{"formula": "InGaZnO₄ in the R3m structure with 11.1% Sb occupancy of the Zn positions (dopant density 1.4×10²¹ cm⁻³)", "case": "crystalline, separate Ga and Zn layers, periodic dopants (q = 0, site sym. m), undoped r2SCAN cell, w/o SOC", "xc": "TASK on r²SCAN geometries", "remark": "the same calculation in HSE06 missed its lab check; another form is close in energy, and other methods may prefer it", "calculated energy gap change of the dopant-free host with an equal number of excess electrons in a homogeneous neutralizing background [eV]": -0.034, "shift of the absorption edge to higher energy in the dopant-free host with the same number of extra electrons in jellium [eV]": 1.243, "electron optical effective mass (undoped host, same electron concentration, jellium background) [m₀]": 0.473, "bare plasma frequency ωp of the dopant-free host with equally many electrons in jellium [eV]": 1.99}
{"formula": "cubic BN (F-43m) with Se on 3.12% of the N sites (2.7×10²¹ cm⁻³)", "case": "periodic array of neutral dopants, at the undoped r2SCAN lattice, no spin-orbit coupling", "xc": "DFT (r2SCAN)", "remark": "the same calculation in HSE06 missed its lab check", "calculated energy gap change of the dopant-free host with an equal number of excess electrons in a homogeneous neutralizing background [eV]": -0.023, "electron optical effective mass (undoped host, same electron concentration, jellium background) [m₀]": 0.441, "bare plasma frequency ωp of the dopant-free host with equally many electrons in jellium [eV]": 2.88}
{"formula": "orthorhombic MgZnO₂ (Pmc2₁) doped with Cl at 1.56% of the O sites, i.e. 6.6×10²⁰ Cl per cm³", "case": "ordered alloy, periodic array of neutral dopants, site beside 2 Mg and 2 Zn, at the undoped r2SCAN lattice, site symmetry m, no spin-orbit coupling", "xc": "TASK on r²SCAN geometries", "remark": "the same calculation in HSE06 missed its lab check; another form is close in energy, and other methods may prefer it", "calculated energy gap change of the dopant-free host with an equal number of excess electrons in a homogeneous neutralizing background [eV]": -0.048, "shift of the absorption edge to higher energy in the dopant-free host with the same number of extra electrons in jellium [eV]": 0.652, "electron optical effective mass (undoped host, same electron concentration, jellium background) [m₀]": 0.456, "bare plasma frequency ωp of the dopant-free host with equally many electrons in jellium [eV]": 1.41}
{"formula": "diamond (Fd-3m) with As on 1.56% of the C sites (2.8×10²¹ cm⁻³)", "case": "periodic array of neutral dopants, at the undoped r2SCAN lattice, no spin-orbit coupling", "xc": "HSE06 on r²SCAN geometries", "remark": "this method missed its lab check", "calculated energy gap change of the dopant-free host with an equal number of excess electrons in a homogeneous neutralizing background [eV]": -0.071, "electron optical effective mass (undoped host, same electron concentration, jellium background) [m₀]": 0.419, "bare plasma frequency ωp of the dopant-free host with equally many electrons in jellium [eV]": 3.02}
{"formula": "GaSb (F-43m) with S on 6.25% of the Sb sites (1.1×10²¹ cm⁻³)", "case": "periodic array of neutral dopants, at the undoped r2SCAN+rVV10 lattice, no spin-orbit coupling", "xc": "LAK on r²SCAN geometries", "remark": "the same calculation in HSE06 missed its lab check", "calculated energy gap change of the dopant-free host with an equal number of excess electrons in a homogeneous neutralizing background [eV]": -0.008}
{"formula": "selenium-doped BAs (F-43m) with a dopant concentration of 5.7×10²⁰ atoms/cm³ (1.56% of the arsenic replaced)", "case": "regularly spaced neutral dopants, constrained to the pristine r2SCAN cell, no SO coupling", "xc": "TASK on r²SCAN geometries", "remark": "the same calculation in HSE06 missed its lab check", "calculated energy gap change of the dopant-free host with an equal number of excess electrons in a homogeneous neutralizing background [eV]": -0.010, "electron optical effective mass (undoped host, same electron concentration, jellium background) [m₀]": 0.312, "bare plasma frequency ωp of the dopant-free host with equally many electrons in jellium [eV]": 1.59}
{"formula": "phosphorus-doped ZnTe (F-43m) with a dopant concentration of 2.8×10²⁰ atoms/cm³ (1.56% of the tellurium replaced)", "case": "without spin-orbit coupling, r2SCAN+rVV10 cell size and shape kept as before doping, periodically spaced neutral dopants", "xc": "TASK on r²SCAN geometries", "remark": "the same calculation in HSE06 missed its lab check", "calculated carrier-induced bandgap shift at matched hole density (undoped host, uniform neutralising background) [eV]": 0.000, "upward shift of the absorption onset energy (pristine host, same hole density, uniform neutralising background) [eV]": 0.199, "hole optical effective mass (undoped host, same hole concentration, jellium background) [m₀]": 0.508, "unscreened plasma energy of the undoped host at the same hole concentration with a jellium background [eV]": 0.869}
{"formula": "Sb-doped 2H-WSe₂ (P63/mmc, 6.25% of Se sites substituted, 2.0×10²¹ cm⁻³)", "case": "bulk layered host at its undoped r2SCAN+rVV10 lattice constants, regularly spaced neutral dopants, without spin-orbit effects", "xc": "TASK on r²SCAN+rVV10 geometries", "remark": "the same calculation in HSE06 missed its lab check", "calculated carrier-induced bandgap shift at matched hole density (undoped host, uniform neutralising background) [eV]": 0.008}
{"formula": "sulfur-doped AlAs (F-43m) with a dopant concentration of 3.4×10²⁰ atoms/cm³ (1.56% of the arsenic replaced)", "case": "regularly spaced neutral dopants, constrained to the pristine r2SCAN cell, no SO coupling", "xc": "TASK on r²SCAN geometries", "remark": "the same calculation in HSE06 missed its lab check", "calculated energy gap change of the dopant-free host with an equal number of excess electrons in a homogeneous neutralizing background [eV]": -0.028, "electron optical effective mass (undoped host, same electron concentration, jellium background) [m₀]": 0.358, "bare plasma frequency ωp of the dopant-free host with equally many electrons in jellium [eV]": 1.15}
{"formula": "As_Se-substituted γ-InSe (R3m) at an As fraction of 2% on the Se site, 3.4×10²⁰ cm⁻³", "case": "bulk layered crystal, periodic neutral dopants, site beside 3 In (lower half of its layer, along z), undoped r2SCAN+rVV10 lattice, site symmetry 3m, no SOC", "xc": "LAK on r²SCAN+rVV10 geometries", "remark": "the same calculation in HSE06 missed its lab check; another form is close in energy, and other methods may prefer it", "calculated carrier-induced bandgap shift at matched hole density (undoped host, uniform neutralising background) [eV]": 0.007, "upward shift of the absorption onset energy (pristine host, same hole density, uniform neutralising background) [eV]": 0.467, "hole optical effective mass (undoped host, same hole concentration, jellium background) [m₀]": 0.505, "unscreened plasma energy of the undoped host at the same hole concentration with a jellium background [eV]": 0.963}
{"formula": "carbon-doped BP (F-43m) with a dopant concentration of 6.7×10²⁰ atoms/cm³ (1.56% of the phosphorus replaced)", "case": "regularly spaced neutral dopants, constrained to the pristine r2SCAN cell, no SO coupling", "xc": "TASK on r²SCAN geometries", "remark": "the same calculation in HSE06 missed its lab check", "calculated carrier-induced bandgap shift at matched hole density (undoped host, uniform neutralising background) [eV]": 0.010, "hole optical effective mass (undoped host, same hole concentration, jellium background) [m₀]": 0.354, "unscreened plasma energy of the undoped host at the same hole concentration with a jellium background [eV]": 1.62}
{"formula": "heavily carbon-doped GaSb (F-43m, 1.1×10²¹ dopant atoms/cm³ on 6.25% of the antimony sites)", "case": "without spin-orbit coupling, r2SCAN+rVV10 cell size and shape kept as before doping, periodically spaced neutral dopants", "xc": "TASK on r²SCAN geometries", "remark": "the same calculation in HSE06 missed its lab check", "calculated carrier-induced bandgap shift at matched hole density (undoped host, uniform neutralising background) [eV]": 0.002, "upward shift of the absorption onset energy (pristine host, same hole density, uniform neutralising background) [eV]": 0.732, "hole optical effective mass (undoped host, same hole concentration, jellium background) [m₀]": 0.336, "unscreened plasma energy of the undoped host at the same hole concentration with a jellium background [eV]": 2.12}
{"formula": "P63mc phase of ZnO incorporating 1.2×10²¹ V atoms per cm³ in place of 2.78% of its Zn atoms", "case": "regularly spaced neutral dopants, constrained to the pristine r2SCAN cell, no SO coupling", "xc": "TASK on r²SCAN geometries", "remark": "the same calculation in HSE06 missed its lab check", "calculated energy gap change of the dopant-free host with an equal number of excess electrons in a homogeneous neutralizing background [eV]": -0.068, "shift of the absorption edge to higher energy in the dopant-free host with the same number of extra electrons in jellium [eV]": 1.225, "electron optical effective mass (undoped host, same electron concentration, jellium background) [m₀]": 0.458, "bare plasma frequency ωp of the dopant-free host with equally many electrons in jellium [eV]": 1.88}
{"formula": "F_O-doped α-Ga₂O₃ (R-3c) at 4.17% O-site occupancy (2.6×10^21 cm^-3)", "case": "regularly spaced neutral dopants, constrained to the pristine r2SCAN cell, no SO coupling", "xc": "HSE06 on r²SCAN geometries", "remark": "this method missed its lab check", "calculated energy gap change of the dopant-free host with an equal number of excess electrons in a homogeneous neutralizing background [eV]": -0.249, "electron optical effective mass (undoped host, same electron concentration, jellium background) [m₀]": 0.492, "bare plasma frequency ωp of the dopant-free host with equally many electrons in jellium [eV]": 2.70}
{"formula": "bromine-doped ZnTe (F-43m) with a dopant concentration of 5.6×10²⁰ atoms/cm³ (3.12% of the tellurium replaced)", "case": "without spin-orbit coupling, r2SCAN+rVV10 cell size and shape kept as before doping, periodically spaced neutral dopants", "xc": "LAK on r²SCAN geometries", "remark": "the same calculation in HSE06 missed its lab check", "calculated energy gap change of the dopant-free host with an equal number of excess electrons in a homogeneous neutralizing background [eV]": -0.006}
{"formula": "selenium-doped AlP (F-43m) with a dopant concentration of 7.6×10²⁰ atoms/cm³ (3.12% of the phosphorus replaced)", "case": "regularly spaced neutral dopants, constrained to the pristine r2SCAN cell, no SO coupling", "xc": "DFT (r2SCAN)", "remark": "the same calculation in HSE06 missed its lab check", "calculated energy gap change of the dopant-free host with an equal number of excess electrons in a homogeneous neutralizing background [eV]": -0.011, "electron optical effective mass (undoped host, same electron concentration, jellium background) [m₀]": 0.421, "bare plasma frequency ωp of the dopant-free host with equally many electrons in jellium [eV]": 1.58}
{"formula": "germanium-doped InSb (F-43m) with a dopant concentration of 2.3×10²⁰ atoms/cm³ (1.56% of the antimony replaced)", "case": "without spin-orbit coupling, r2SCAN+rVV10 cell size and shape kept as before doping, periodically spaced neutral dopants", "xc": "TASK on r²SCAN geometries", "remark": "the same calculation in HSE06 missed its lab check", "calculated carrier-induced bandgap shift at matched hole density (undoped host, uniform neutralising background) [eV]": 0.002, "upward shift of the absorption onset energy (pristine host, same hole density, uniform neutralising background) [eV]": 0.272, "hole optical effective mass (undoped host, same hole concentration, jellium background) [m₀]": 0.353, "unscreened plasma energy of the undoped host at the same hole concentration with a jellium background [eV]": 0.938}
{"formula": "cubic ZnS (F-43m) with Al on 3.12% of the Zn sites (8.0×10²⁰ cm⁻³)", "case": "periodic array of neutral dopants, at the undoped r2SCAN lattice, no spin-orbit coupling", "xc": "TASK on r²SCAN geometries", "remark": "the same calculation in HSE06 missed its lab check", "calculated energy gap change of the dopant-free host with an equal number of excess electrons in a homogeneous neutralizing background [eV]": -0.052}
{"formula": "cubic SrTiO₃ (Pm-3m) with a 6.25% Y fraction on the Sr sublattice (1.0×10²¹ cm⁻³)", "case": "regularly spaced neutral dopants, constrained to the pristine r2SCAN cell, no SO coupling", "xc": "DFT (r2SCAN)", "remark": "the same calculation in HSE06 missed its lab check; forms that distort the whole host were lower", "calculated energy gap change of the dopant-free host with an equal number of excess electrons in a homogeneous neutralizing background [eV]": 0.088, "electron optical effective mass (undoped host, same electron concentration, jellium background) [m₀]": 0.740, "bare plasma frequency ωp of the dopant-free host with equally many electrons in jellium [eV]": 1.40}
{"formula": "orthorhombic MgZnO₂ (Pmc2₁) doped with Nb at 3.12% of the Mg sites, i.e. 6.6×10²⁰ Nb per cm³", "case": "chemically ordered alloy, periodic neutral impurities, r2SCAN lattice of the undoped host, spin-orbit coupling neglected", "xc": "LAK on r²SCAN geometries", "remark": "the same calculation in HSE06 missed its lab check", "calculated energy gap change of the dopant-free host with an equal number of excess electrons in a homogeneous neutralizing background [eV]": -0.004, "shift of the absorption edge to higher energy in the dopant-free host with the same number of extra electrons in jellium [eV]": 0.742, "electron optical effective mass (undoped host, same electron concentration, jellium background) [m₀]": 0.440, "bare plasma frequency ωp of the dopant-free host with equally many electrons in jellium [eV]": 1.44}
{"formula": "sodium-doped CdTe (F-43m) with a dopant concentration of 9.0×10²⁰ atoms/cm³ (6.25% of the cadmium replaced)", "case": "without spin-orbit coupling, r2SCAN+rVV10 cell size and shape kept as before doping, periodically spaced neutral dopants", "xc": "TASK on r²SCAN geometries", "remark": "the same calculation in HSE06 missed its lab check", "calculated carrier-induced bandgap shift at matched hole density (undoped host, uniform neutralising background) [eV]": 0.033, "upward shift of the absorption onset energy (pristine host, same hole density, uniform neutralising background) [eV]": 0.393, "hole optical effective mass (undoped host, same hole concentration, jellium background) [m₀]": 0.646, "unscreened plasma energy of the undoped host at the same hole concentration with a jellium background [eV]": 1.39}
{"formula": "Zn-substituted GaAlAs₂ (P-4m2, 12.5% of the Ga sublattice, dopant concentration 1.4×10²¹ cm⁻³)", "case": "chemically ordered alloy, periodic neutral impurities, r2SCAN lattice of the undoped host, spin-orbit coupling neglected", "xc": "LAK on r²SCAN geometries", "remark": "the same calculation in HSE06 missed its lab check", "calculated carrier-induced bandgap shift at matched hole density (undoped host, uniform neutralising background) [eV]": 0.018, "upward shift of the absorption onset energy (pristine host, same hole density, uniform neutralising background) [eV]": 0.340, "hole optical effective mass (undoped host, same hole concentration, jellium background) [m₀]": 0.529, "unscreened plasma energy of the undoped host at the same hole concentration with a jellium background [eV]": 1.89}
{"formula": "HfS2 (P-3m1) with P on 5.56% of the S sites (1.7×10²¹ cm⁻³)", "case": "bulk layered host at its undoped r2SCAN+rVV10 lattice constants, regularly spaced neutral dopants, without spin-orbit effects", "xc": "LAK on r²SCAN+rVV10 geometries", "remark": "the same calculation in HSE06 missed its lab check", "calculated carrier-induced bandgap shift at matched hole density (undoped host, uniform neutralising background) [eV]": 0.052, "hole optical effective mass (undoped host, same hole concentration, jellium background) [m₀]": 0.944, "unscreened plasma energy of the undoped host at the same hole concentration with a jellium background [eV]": 1.56}
{"formula": "InAlP2 (P-4m2) with Mg on 6.25% of the In sites (6.8×10²⁰ cm⁻³)", "case": "ordered alloy, periodic array of neutral dopants, at the undoped r2SCAN lattice, no spin-orbit coupling", "xc": "TASK on r²SCAN geometries", "remark": "the same calculation in HSE06 missed its lab check; the band edge that is followed isn't the host's outermost in this method", "calculated carrier-induced bandgap shift at matched hole density (undoped host, uniform neutralising background) [eV]": 0.032}